Calculated properties

Calculations on the gas-phase ligand exchange SiHCl2CH2CH3 + Zn(C2H5)2 → SiHCl(CH2CH3)2 + Zn(C2H5)Cl with transition-state theory with Eckart tunneling on r²SCAN-D4//ωB97X-D3(BJ) (remark: not checked against measurements) yield a log10 of the bimolecular rate constant in cm³/(molecule·s) at 100 °C (high-pressure limit) of -27.6, a log10 of the bimolecular rate constant in cm³/(molecule·s) at 200 °C (high-pressure limit) of -25.2, a log10 of the bimolecular rate constant in cm³/(molecule·s) at 300 °C (high-pressure limit) of -23.5 and a log10 of the bimolecular rate constant in cm³/(molecule·s) at 400 °C (high-pressure limit) of -22.4.

Calculations on the gas-phase proton-transfer reaction MoO2F2 + H2O2 → MoO2(OOH)F + HF with transition-state theory with Eckart tunneling on ωB97M-V//ωB97X-D3(BJ) (remark: this method missed its lab check on rates) yield a log10 of the bimolecular rate constant in cm³/(molecule·s) at 100 °C (high-pressure limit) of -18.6, a log10 of the bimolecular rate constant in cm³/(molecule·s) at 200 °C (high-pressure limit) of -17.8, a log10 of the bimolecular rate constant in cm³/(molecule·s) at 300 °C (high-pressure limit) of -17.2 and a log10 of the bimolecular rate constant in cm³/(molecule·s) at 400 °C (high-pressure limit) of -16.7.

With transition-state theory with Eckart tunneling on CCSD(T)//ωB97X-D3(BJ), we obtain for the gas-phase oxidative addition CuCp + HCl → CuHCpCl (remark: the same calculation in ωB97M-V missed its lab check on rates; a large T1 diagnostic; needs a change of spin, so may be far slower; may be far slower at low pressure; a path in another spin may be far faster; its basis overbinds saddles with such heavy atoms, so the barrier is probably too low) a log10 k_HPL (triplet pathway, T = 100 °C, k in cm³/molecule/s) of -35.3, a log10 k_HPL (triplet pathway, T = 200 °C, k in cm³/molecule/s) of -30.3, a log10 k_HPL (triplet pathway, T = 300 °C, k in cm³/molecule/s) of -27.0 and a log10 k_HPL (triplet pathway, T = 400 °C, k in cm³/molecule/s) of -24.6.

With transition-state theory with Eckart tunneling on PW6B95-D3(BJ)//ωB97X-D3(BJ) (ωB97X-V for some structures), we obtain for the gas-phase protolysis WCl6 + CH3CH2OH → W(CH3CH2O)Cl5 + HCl (remark: the same calculation in ωB97M-V missed its lab check on rates; part of the path wasn't followed, so the barrier may be higher) a log10 of the bimolecular rate constant in cm³/(molecule·s) at 100 °C (high-pressure limit) of -23.7, a log10 of the bimolecular rate constant in cm³/(molecule·s) at 200 °C (high-pressure limit) of -21.7, a log10 of the bimolecular rate constant in cm³/(molecule·s) at 300 °C (high-pressure limit) of -20.4 and a log10 of the bimolecular rate constant in cm³/(molecule·s) at 400 °C (high-pressure limit) of -19.4.

With transition-state theory with Eckart tunneling on ωB97M-V//ωB97X-D3(BJ), we obtain for the gas-phase proton-transfer reaction B(CH3)2(OH) + H2O → B(CH3)(OH)2 + CH4 (remark: this method missed its lab check on rates) a log10 of the bimolecular rate constant in cm³/(molecule·s) at 100 °C (high-pressure limit) of -30.8, a log10 of the bimolecular rate constant in cm³/(molecule·s) at 200 °C (high-pressure limit) of -27.2, a log10 of the bimolecular rate constant in cm³/(molecule·s) at 300 °C (high-pressure limit) of -24.8 and a log10 of the bimolecular rate constant in cm³/(molecule·s) at 400 °C (high-pressure limit) of -23.1.

With transition-state theory with Eckart tunneling on ωB97M-V//ωB97X-D3(BJ), we obtain for the gas-phase proton-transfer reaction BBr(NH2)2 + NH3 → B(NH2)3 + HBr (remark: this method missed its lab check on rates) a log10 of the bimolecular rate constant in cm³/(molecule·s) at 100 °C (high-pressure limit) of -16.3, a log10 of the bimolecular rate constant in cm³/(molecule·s) at 200 °C (high-pressure limit) of -15.7, a log10 of the bimolecular rate constant in cm³/(molecule·s) at 300 °C (high-pressure limit) of -15.3 and a log10 of the bimolecular rate constant in cm³/(molecule·s) at 400 °C (high-pressure limit) of -15.0.

With transition-state theory with Eckart tunneling on CCSD(T)//ωB97X-D3(BJ), we obtain for the insertion reaction SiH2I2 + SiHCl → SiH2ClSiHI2 in the gas phase (remark: the same calculation in ωB97M-V missed its lab check on rates; may be far slower at low pressure; its basis overbinds saddles with such heavy atoms, so the barrier is probably too low) a log10 of the bimolecular rate constant in cm³/(molecule·s) at 100 °C (high-pressure limit) of -14.8, a log10 of the bimolecular rate constant in cm³/(molecule·s) at 200 °C (high-pressure limit) of -14.8, a log10 of the bimolecular rate constant in cm³/(molecule·s) at 300 °C (high-pressure limit) of -14.7 and a log10 of the bimolecular rate constant in cm³/(molecule·s) at 400 °C (high-pressure limit) of -14.6.

With transition-state theory with Eckart tunneling on PBE0-D3(BJ)//ωB97X-D3(BJ), we obtain for the gas-phase ligand-exchange reaction Sn(N(CH3)2)4 + Si2H6 → SnH(N(CH3)2)3 + CH3N(CH3)SiH2SiH3 (remark: not checked against measurements) a log10 of the bimolecular rate constant in cm³/(molecule·s) at 100 °C (high-pressure limit) of -18.9, a log10 of the bimolecular rate constant in cm³/(molecule·s) at 200 °C (high-pressure limit) of -18.1, a log10 of the bimolecular rate constant in cm³/(molecule·s) at 300 °C (high-pressure limit) of -17.5 and a log10 of the bimolecular rate constant in cm³/(molecule·s) at 400 °C (high-pressure limit) of -17.1.

Calculations on the gas-phase protolysis Sc(acac)3 + HCl → Sc(acac)2Cl + Hacac (Hacac: acetylacetone (enol), acac: acetylacetonate) with transition-state theory with Eckart tunneling on PBE0-D3(BJ)//ωB97X-D3(BJ) (remark: the same calculation in ωB97M-V missed its lab check on rates) yield a log10 of the bimolecular rate constant in cm³/(molecule·s) at 100 °C (high-pressure limit) of -14.6, a log10 of the bimolecular rate constant in cm³/(molecule·s) at 200 °C (high-pressure limit) of -14.6, a log10 of the bimolecular rate constant in cm³/(molecule·s) at 300 °C (high-pressure limit) of -14.5 and a log10 of the bimolecular rate constant in cm³/(molecule·s) at 400 °C (high-pressure limit) of -14.4.

With transition-state theory with Eckart tunneling on ωB97M-V//ωB97X-D3(BJ), we obtain for the insertion reaction SiHCl3 + GeH2 → GeH2ClSiHCl2 in the gas phase (remark: this method missed its lab check on rates; may be far slower at low pressure) a log10 of the bimolecular rate constant in cm³/(molecule·s) at 100 °C (high-pressure limit) of -15.9, a log10 of the bimolecular rate constant in cm³/(molecule·s) at 200 °C (high-pressure limit) of -15.5, a log10 of the bimolecular rate constant in cm³/(molecule·s) at 300 °C (high-pressure limit) of -15.2 and a log10 of the bimolecular rate constant in cm³/(molecule·s) at 400 °C (high-pressure limit) of -14.9.

With transition-state theory with Eckart tunneling on CCSD(T)//ωB97X-D3(BJ), we obtain for the exchange reaction Ti(CH3)Cl3(g) + BCl3(g) → TiCl4(g) + BCl2CH3(g) (remark: not checked against measurements; its basis overbinds saddles with such heavy atoms, so the barrier is probably too low) a log10 of the bimolecular rate constant in cm³/(molecule·s) at 100 °C (high-pressure limit) of -26.3, a log10 of the bimolecular rate constant in cm³/(molecule·s) at 200 °C (high-pressure limit) of -24.1, a log10 of the bimolecular rate constant in cm³/(molecule·s) at 300 °C (high-pressure limit) of -22.5 and a log10 of the bimolecular rate constant in cm³/(molecule·s) at 400 °C (high-pressure limit) of -21.4.

Calculations on the gas-phase oxidative addition IrH(PF3)3 + NH3 → IrH2(NH2)(PF3)3 with transition-state theory with Eckart tunneling on ωB97M-V//ωB97X-D3(BJ) (remark: this method missed its lab check on rates; in ωB97M-V at 300 °C it's limited by the product's own Gibbs energy, so only an upper bound; a species has a lower, rearranged form; needs a change of spin, so may be far slower; may be far slower at low pressure; strong spin-orbit coupling is left out; the path may end in a higher isomer of the product; a species is a high-lying triplet, not what would really form) yield a log10 of the singlet-channel high-pressure limiting rate coefficient in cm³ molecule⁻¹ s⁻¹ at 100 °C of -46.9, a log10 of the singlet-channel high-pressure limiting rate coefficient in cm³ molecule⁻¹ s⁻¹ at 200 °C of -39.7, a log10 of the singlet-channel high-pressure limiting rate coefficient in cm³ molecule⁻¹ s⁻¹ at 300 °C of -35.0 and a log10 of the singlet-channel high-pressure limiting rate coefficient in cm³ molecule⁻¹ s⁻¹ at 400 °C of -31.6.

Calculations on the gas-phase protolysis Hf(OH)2Cl2 + H2O → Hf(OH)3Cl + HCl with transition-state theory with Eckart tunneling on PBE0-D3(BJ)//ωB97X-D3(BJ) (remark: the same calculation in ωB97M-V missed its lab check on rates) yield a log10 of the bimolecular rate constant in cm³/(molecule·s) at 100 °C (high-pressure limit) of -16.4, a log10 of the bimolecular rate constant in cm³/(molecule·s) at 200 °C (high-pressure limit) of -15.7, a log10 of the bimolecular rate constant in cm³/(molecule·s) at 300 °C (high-pressure limit) of -15.2 and a log10 of the bimolecular rate constant in cm³/(molecule·s) at 400 °C (high-pressure limit) of -14.8.

Calculations on the gas-phase proton-transfer reaction SiCl4 + HBr → SiBrCl3 + HCl with transition-state theory with Eckart tunneling on PBE0-D3(BJ)//ωB97X-D3(BJ) (remark: the same calculation in ωB97M-V missed its lab check on rates) yield a log10 of the bimolecular rate constant in cm³/(molecule·s) at 100 °C (high-pressure limit) of -34.5, a log10 of the bimolecular rate constant in cm³/(molecule·s) at 200 °C (high-pressure limit) of -29.9, a log10 of the bimolecular rate constant in cm³/(molecule·s) at 300 °C (high-pressure limit) of -26.8 and a log10 of the bimolecular rate constant in cm³/(molecule·s) at 400 °C (high-pressure limit) of -24.7.

With transition-state theory with Eckart tunneling on ωB97M-V//ωB97X-D3(BJ), we obtain for the gas-phase reaction Ru(cyclo[CHCHCHCHN])(EtCp) + Si(OH)3(Si(OH)3) → Ru(Si(OH)3)(EtCp) + Si(OH)3(cyclo[NCHCHCHCH]) (second reactant: a molecular model of an oxygen vacancy, which is an Si-Si bond; surface modeled: silica) (remark: not checked against measurements; in ωB97M-V at 300 °C it's limited by the products' separation, so only an upper bound; the new group bends back onto the metal, which a surface may not allow; another of the model's groups binds in the highest saddle, which may lie too low) a log10 of the bimolecular rate constant in cm³/(molecule·s) at 100 °C (high-pressure limit) of -27.8, a log10 of the bimolecular rate constant in cm³/(molecule·s) at 200 °C (high-pressure limit) of -23.8, a log10 of the bimolecular rate constant in cm³/(molecule·s) at 300 °C (high-pressure limit) of -21.2 and a log10 of the bimolecular rate constant in cm³/(molecule·s) at 400 °C (high-pressure limit) of -19.9.

Calculations on the oxidative addition Ir(CH2CHCH2)(CO)3(g) + CH3OH(g) → IrH(CH2CHCH2)(CH3O)(CO)3(g) with transition-state theory with Eckart tunneling on ωB97M-V//ωB97X-D3(BJ) (remark: this method missed its lab check on rates; may be far slower at low pressure) yield a log10 of the bimolecular rate constant in cm³/(molecule·s) at 100 °C (high-pressure limit) of -40.3, a log10 of the bimolecular rate constant in cm³/(molecule·s) at 200 °C (high-pressure limit) of -34.9, a log10 of the bimolecular rate constant in cm³/(molecule·s) at 300 °C (high-pressure limit) of -31.3 and a log10 of the bimolecular rate constant in cm³/(molecule·s) at 400 °C (high-pressure limit) of -28.7.